Calculated properties

| crystal | symmetry | system | experimental value | theory | remark | specific surface energy [J/m²] |
|---|---|---|---|---|---|---|
| rock-salt TiC (001) | Fm-3m | 10.7 Å film | TiC (Fm-3m): mean surface energy = 1.19 J/m² (polycrystal) | DFT (PBEsol) | - | 1.9 |
| RbCl | Pm-3m | (110) surface, 16.5 Å film | - | DFT (PBE) | doubtful: it includes the strain energy of another functional's geometry | 0.1 |
| TiIrO4 (010) | Cmmm | 9.7 Å film | - | DFT (PBEsol) | - | 1.0 |
| AlBN2 (010) | Cm | 5.4 Å film | - | DFT (PBE) | - | 1.5 |
| zinc-blende GaP (110) | F-43m | 3.9 Å film | surface energy = 1.9 J/m² (zinc-blende, (110) face) | r2SCAN meta-GGA | doubtful: it includes the strain energy of another functional's geometry | 0.7 |
| ferroelectric LiTaO3 (11-20) | - | 5.1 Å film | - | DFT (PBE) | doubtful: it includes the strain energy of another functional's geometry | 1.0 |
| WP | I41md | (100) surface, 9.6 Å film | - | DFT (PBEsol) | - | 2.5 |
| HfSnO4 (001) | P21/c | 10.8 Å film | - | DFT (PBEsol) | doubtful: it includes the strain energy of another functional's geometry | 1.5 |
| CuPt-ordered InAlP2 (11-20) | - | 8.1 Å film | - | DFT (PBEsol) | doubtful: it includes the strain energy of another functional's geometry | 0.8 |
| PtSn4 | Ccce | (001) surface, 12.8 Å film | - | DFT (PBE) | doubtful: it includes the strain energy of another functional's geometry | 0.6 |
| InAl2P3 (11-20) | P3m1 | 5.9 Å film | - | PET-OMAD-S+D3(BJ) (machine-learned potential) | - | 1.2 |
| In2GaP2As | Imm2 | (010) surface, 8.3 Å film | - | PET-OMAD-S (machine-learned potential) | - | 0.7 |